Crystal & Symmetry & System & Theory & Result \\
\hline
rhombohedral Mn3CrMo2 & R-3m & neutral Mo-on-Mn antisite, 24-atom supercell & PBEsol & average DOS within approximately ±0.4 eV of the Fermi level 1.291 states/eV per atom \\
tetragonal Pd5ScTe & P4/mmm & neutral C interstitial, 28-atom supercell & HSE06 & average DOS within approximately ±0.4 eV of the Fermi level 0.328 states/eV per atom \\
RuN2 & Pnnm & - & MS2 & average DOS within approximately ±0.4 eV of the Fermi level 0.386 states/eV per atom \\
Ge5Si2C9 & P1 & Sb substituting for Ge (site 2 of 5), 1 in 15 & vdW-DF3-opt1 & average DOS within approximately ±0.4 eV of the Fermi level 0.162 states/eV per atom \\
rhombohedral TaZr3Hf3N8 & R-3m & neutral Zr vacancy, 30-atom supercell & vdW-DF3-opt1 & average DOS within approximately ±0.4 eV of the Fermi level 0.206 states/eV per atom \\
cubic GaCoFeRu & F-43m & Ni-on-Co substitution, substitution level 1/8 & PBEsol & average DOS within approximately ±0.4 eV of the Fermi level 0.724 states/eV per atom; spin polarization around the Fermi energy 17.26 %; total spin moment ms of the cell 35 Bohr magnetons; max. atomic spin moment ms 2.838 Bohr magnetons \\
cubic Cr23C6 & Fm-3m & - & HSE03 & average DOS within approximately ±0.4 eV of the Fermi level 0.582 states/eV per atom \\
Mg4AgIn5 & P4/mmm & neutral Mg vacancy (site 1 of 2), 40-atom cell & r2SCAN & average DOS within approximately ±0.4 eV of the Fermi level 0.373 states/eV per atom \\
C54 titanium disilicide & - & In-on-Ti substitution, substitution level 1/12 & PBEsol & average DOS within approximately ±0.4 eV of the Fermi level 0.373 states/eV per atom \\
tetragonal AlCa2O4 & I4/mmm & - & LDA & average DOS within approximately ±0.4 eV of the Fermi level 0.721 states/eV per atom \\
trigonal Al6CoGe2 & P31m & neutral Al vacancy (10-fold site), 27-atom supercell & LDA & average DOS within approximately ±0.4 eV of the Fermi level 0.316 states/eV per atom \\
orthorhombic ZrMn2CSi & Cmcm & B-on-C substitution, substitution level 1/6 & r2SCAN & average DOS within approximately ±0.4 eV of the Fermi level 0.524 states/eV per atom; spin polarization around the Fermi energy 5.77 %; total spin moment ms of the cell 18.85 Bohr magnetons; max. atomic spin moment ms 1.666 Bohr magnetons \\